Computed values

r²SCAN run on 4H-carborundum, (As_{Si} + Mg_{Si}) complex, 4H polytype, charge -1, C1 symmetry, local vibrational mode: the 2nd highest of 5, mostly of atoms other than the defect's Mg, in a phonon gap (remark: its lab check passed, but had no case like this; the structure may be metastable in r2SCAN) finished: isotope shift of the harmonic wavenumber (²⁶Mg in place of ²⁴Mg at the defect's Mg) = -1.5 cm-1, isotope shift of the harmonic wavenumber (¹³C in place of ¹²C at a C 2.06 Å from the defect's Mg) = -17.8 cm-1
r2SCAN on HSE06 geometries run on θ-aluminium oxide, (Mg_{Al} + H_{i}) complex, charge +1, spin 1/2, on the Al site with 6 O at a mean 1.93 Å, about C1 symmetry, nucleus: O with 2 Al at 1.83 to 1.98 Å and 1 Mg at 2.11 Å, with the most spin (remark: HSE06, which gave the structure, may spread the hole too far) finished: quadrupole coupling eQVzz/h of ¹⁷O = -9.54 MHz, net spin on the atom (in its Voronoi cell) = 0.601 electrons